AsP, Sb-on-As substitution (Sb$_\text{As}$) in a sheet, 1 of 16 replaced / r2SCAN meta-GGA / substitution energy: 0.23 eV